Calculated properties

NbCl5* dissociation to NbCl4* + Cl* over Si-precovered, Si-terminated NbSi2(10-12) (13.7 adatoms/nm²), 1.53 nm² cell | r2SCAN+rVV10//rev-vdW-DF2 (remark: the same calculation in rev-vdW-DF2 missed its lab check on clean surfaces' barriers; the layer has a lower arrangement that the search missed; the surface itself rearranges) | E_TS − E(gas-phase reactant): -1.45 eV | change in transition-state energy from the clean surface, with both energies relative to the gas: 1.12 eV
gaseous Hf(iPr)(NMe2)3, name: tris(dimethylamido)(isopropyl)hafnium | binary-encounter-Bethe (BEB) theory on G0W0 levels//ωB97X-D3(BJ) (remark: not checked against measurements) | total ionization cross section at an incident electron energy of 8 eV: 0.0297 Å² | total ionization cross section at an incident electron energy of 10 eV: 1.36 Å² | total ionization cross section at an incident electron energy of 12 eV: 3.17 Å² | total ionization cross section at an incident electron energy of 15 eV: 7.34 Å² | total ionization cross section at an incident electron energy of 20 eV: 16.5 Å² | total ionization cross section at an incident electron energy of 30 eV: 29.4 Å²
alpha-quartz silicon dioxide (P3221), As–Zr complex (As_{Si}–Zr_{Si}), in its lowest form at each charge | r²SCAN (remark: not checked against measurements) | lowest principal value of the defect elastic dipole, q = +1, Fermi energy at the valence-band maximum (expansion positive): -1.9 eV | middle of the three eigenvalues of the elastic dipole P, charge state q = +1, Fermi level pinned at the VBM, P > 0 for expansion: 4.8 eV | most positive principal value of the elastic dipole tensor for charge state +1, Fermi level pinned at the VBM (positive for an expansive defect): 9.5 eV
bond cleavage in CH3CH2I* to yield CH2CH2I* and H* on Rh(111) with an acetylacetonate adlayer of 1.9 ligands nm⁻², 1.57 nm² cell, acac: acetylacetonate | harmonic transition-state theory on rev-vdW-DF2 (remark: this method missed its lab check on clean surfaces' barriers; any barrier to entering the layer is left out) | base-10 logarithm of the reaction probability per incident gas molecule at 300 °C, if not blocked by the layer: -1.5
non-crystalline In–Ga–Zn oxide with [In]:[Ga]:[Zn] = 2:3:1, In atom (bonded to 5 O; 3.33 Å from the defect) at an O vacancy holding one H (charge -1; as H on metal; the missing O was bonded to 2 In and 2 Ga; nearest metals Ga at 1.8 Å, In at 2.4 Å, Ga at 2.5 Å, In at 3.1 Å and In at 3.3 Å) | LAK on r2SCAN geometries (remark: such values missed their lab check, which had only other elements; a learned potential made the glass; it may ionize in a larger cell; metals trap two of the electrons, and in HSE06 such forms are almost never as stable as charge +1) | C_Q (e²qQ/h) of ¹¹⁵In: -257 MHz
hexagonal tantalum mononitride (P-62m), added In atom, having taken the site of one N, which it pushed off | r²SCAN | partial charge on indium from Bader analysis: -0.58 e | local magnetic moment on In: 0.01 μ_B | defect relaxation volume: 26.2 Å3 | minimum In-Ta distance: 2.41 Å | minimum In-N distance: 2.80 Å
substitutional Mo at the Co site 1.9 Å below the Co/Si-terminated CoSi2(110) surface, Mo relaxes off the site | rev-vdW-DF2 (remark: this method missed its lab check on pure metals; metastable, as the impurity lies lower away from the site; reference state: metastable, as the impurity lies lower away from the site) | E_segr from a like site at 3.8 Å depth to this site (negative if exothermic): -0.39 eV
non-crystalline In–Ga–Zn oxide with [In]:[Ga]:[Zn] = 4:2:3, In atom (bonded to 5 O; 3.67 Å from the defect) at an O vacancy with one H 3.5 Å away (charge -1; as H on metal; the missing O was bonded to 3 In and 1 Zn; the metals nearest to the vacant site are In at 1.9 Å, In at 2.2 Å, In at 2.2 Å, In at 2.4 Å and Zn at 2.9 Å) | r²SCAN (remark: not checked against measurements; a learned potential made the glass; it may ionize in a larger cell; metals trap two of the electrons, and in HSE06 such forms are almost never as stable as charge +1; without the cell's charged background, about 0.2 eV higher per unit of positive charge; with the core hole its sign may differ) | ΔE_B(In 1s, initial state) with respect to the pristine-film In average: -0.18 eV | initial-state In 1s core-level binding energy shift relative to the same atom in the defect-free structure: -0.14 eV
HfZrO4 (Pc), Ga on Hf's site next to W on Hf's site, polar orthorhombic phase, Hf and Zr in alternate (001) planes, charge 0, spin 1/2, about C1 symmetry, nucleus: Zr with 7 O at 2.06 to 2.27 Å, 3.39 Å from the atom with the most spin | r2SCAN on HSE06 geometries (remark: hardly checked against measurements for such a metal; the isotropic part is numerically unsure by about 3 MHz; the isotropic part lacks core polarization; in a test radical the isotropic part was over 25% off the all-electron value) | isotropic hyperfine parameter a for zirconium-91: -7.59 MHz
hexagonal La2O3 (P-3m1), C on La's site, net spin 1 μB at charge -2 and 2 μB at charge -3, in a metastable form at charge -2 | r²SCAN (remark: one charge is never the lowest (negative U); the same atoms are lower as another defect; the carrier changes its orbital on the way; the host also self-traps holes; from an extrapolated curve; such barriers missed their lab check, and real ones can be far lower) | E_b,p (classical, CC diagram, q = -3 before capture): 0.84 eV
amorphous indium gallium oxide with an atomic In:Ga ratio of 1:2, O atom (neighbours Ga at 1.83 Å (which has 4 O), In at 2.04 Å (5 O), In at 2.12 Å (5 O); 2.56 Å from the defect) at interstitial H (charge -1; as H on metal; nearest metals Ga at 1.7 Å, In at 1.9 Å, Ga at 3.1 Å, Ga at 3.2 Å and In at 3.2 Å) | LAK on r2SCAN geometries (remark: such values missed their lab check; a learned potential made the glass; usually not the lowest form at this charge; includes a lasting rearrangement of the glass) | C_Q(¹⁷O): 5.11 MHz | EFG tensor asymmetry: 0.36
4H-SiC(0001) with 1 ML OH (one per top Si atom), reaction O-H* + SiH3(NiPr2) → O-SiH3* + HNiPr2 (first ligand exchange), 0.98 nm² cell | RPBE//r2SCAN+rVV10 (remark: not checked against measurements; includes a rearrangement after desorption; on the hexagonally stacked one of this polytype's two terraces; the by-product is still bonded) | desorption energy of the gas-phase product: -1.72 eV
cubic ordered Mg0.125Zn0.875Se (F-43m), Li atom occupying a Mg lattice site, an ordered alloy | HSE06 (remark: the host's gap may be too narrow; not checked against measurements) | (+/-) defect level above the top of the valence band: 0.14 eV | (+/-) defect level below the bottom of the conduction band: 2.36 eV
PtSSe-on-HfS2 bilayer, AbC BcA stacked, with the PtSSe layer ordered S-Pt-Se upward, sites lettered from the bottom, anions in capitals, strained to a common lattice | r2SCAN+rVV10 (remark: not checked against measurements) | E_VBM − E_vac (top-side vacuum, k at 0.25 of Γ→K): -5.712 eV | VBM weight on layer 1 from the bottom: 18 % | VBM weight on layer 2 from the bottom: 82 % | CBM energy at the M point referenced to the top-surface vacuum level: -4.436 eV | proportion of the conduction-band-edge state localised in layer 1 from the bottom: 99 % | proportion of the conduction-band-edge state localised in layer 2 from the bottom: 1 %
amorphous indium gallium oxide with an atomic In:Ga ratio of 1:1, O atom (bonded to 2 In and 1 Ga; 3.42 Å from the defect) at an O vacancy (charge 0; the missing O was bonded to 3 Ga; nearest metals Ga at 1.4 Å, Ga at 1.9 Å, Ga at 2.3 Å, In at 3.4 Å and Ga at 3.7 Å) | HSE06 on r2SCAN geometries (remark: such values missed their lab check; a learned potential made the glass) | C_Q(¹⁷O): 6.20 MHz
MoCl4 + SiH3 → MoCl3 + SiH3Cl reaction with all species adsorbed on Si-terminated Mo5Si3(110) | harmonic transition-state theory on rev-vdW-DF2 (remark: this method missed its lab check on barriers; the barrier may be far too high, as the path may not begin at the reactant's lowest pose; the path may not begin at the reactant's pose) | log10 of the reverse rate coefficient in s⁻¹ per surface site at 300 °C, for unit coverages of the reacting species: -3.6
short-circuited IrO2(100)/Hf0.5Zr0.5O2(001)/IrO2(100) capacitor with a polar Pca2_1 film and O-terminated electrodes, 8 cation planes thick, ordered alloy, rutile IrO2 strained to fit the film, abrupt single-domain model, polarization counted from cubic fluorite, with 1/2 O removed and 1/2 F added for each outermost cation at its top interface, polarized away from the top interface, at the interface that the polarization points toward | r2SCAN+rVV10 (remark: not checked against measurements; the film reconstructed here) | areal density of O(film)–Ir(electrode) contacts: 7.6 per nm² | minimum distance between O in the film and Ir in the electrode: 1.91 Å | average O(film)–Ir(electrode) contact distance: 2.03 Å | areal density of Hf(film)–O(electrode) contacts: 5.0 per nm² | minimum distance between Hf in the film and O in the electrode: 2.03 Å | average Hf(film)–O(electrode) contact distance: 2.12 Å
tetragonal germanium oxide (P42/mnm), (100)-oriented surface, rutile-type structure, 17.7 Å slab, relaxed in the 1×1 cell, cut between atomic planes 0.50 Å apart, with O outermost on both sides, for the O atom 2.36 Å below the outermost atom | r²SCAN | atomic displacement along the outward surface normal from the bulk-truncated position: -0.04 Å | displacement parallel to the surface from the ideal bulk site: 0.06 Å | q_Bader: -1.30 e | minimum O-Ge distance: 1.839 Å
periclase (magnesia), B–vacancy complex (B_{Mg}–V_{O}), charge +2, Cs symmetry, local vibrational mode: the 2nd highest of 4 | RPBE at r2SCAN's lattice (remark: its lab check passed, but had no case like this) | harmonic frequency ω: 1114 cm-1
monoclinic indium gallium zinc oxide (P2/m), Re atom occupying a Ga lattice site, Ga and Zn ordered in rows, charge +2, spin 1, about Cs symmetry, nucleus: Re with 5 O at 1.81 to 2.10 Å, part of the defect and with the most spin | HSE06 (remark: transition-metal guests' couplings missed their lab check; the orbital term is left out, and may be large) | anisotropic ¹⁸⁷Re hyperfine constant b (A∥ = a + 2b): 117 MHz
NiSi (Pnma), randomly placed Al atoms on Si sites, 3.1 per 100 lattice sites, or 6% of the Si sites | PBEsol | theoretical density: 6.07 g/cm3 | volume dilatation referred to a perfect lattice of as many sites (uncertain by no less than 0.5 percentage points): 0.3 %
gaseous Co(EtCp)(OH), name: (ethylcyclopentadienyl)(hydroxo)cobalt | ωB97X-D3(BJ) | zero-point energy: 4.184 eV
anatase titania, Co atom occupying a Ti lattice site, net spin 1 μB at charge 0 and 2 μB at charge -1, in a metastable form at charge -1 | HISS + one-dimensional multiphonon theory with HSE06 coupling (remark: the same atoms are lower as another defect; a lower electronic state was found; the host also self-traps holes; other routes probably dominate; such values missed their lab check badly, and real capture can be far faster) | direct nonradiative multiphonon hole capture cross section at room temperature, initial charge state -1: 9.2e-17 cm²
bare Ru(0001) surface, band of the symmetric Ru-N stretch of NH2 bonded to two Ru (one mode per cell) at the reacting site before the step NH2* → NH* + H* (earlier: NH2 is adsorbed alone), 1.0 nm² cell | r2SCAN+rVV10 | mean bond distance of the stretching bonds: 2.110 Å | Cartesian force constant of the bonded pair projected onto the bond axis: 7.0 eV/Å²